Computed values

crystal, system, theory, remark, "baseline mean ICOHP per surviving Pt–Pt back bond, prior to modification, surface Pt that goes on to bond 1 added Cl [eV]", "mean ICOHP of the intact Pt–Pt back bonds after modification, for surface Pt bonded to 1 added Cl [eV]"
"Pt(111) surface carrying 11.2 adsorbed chlorine atoms per nm², with no termination before adsorption", 0.80 nm² slab cell, r²SCAN+rVV10, "a rebuilt layer, which a real surface needn't reach; from a provisional projection; r2SCAN+rVV10's magnetism here may be an artefact", -1.08, -1.05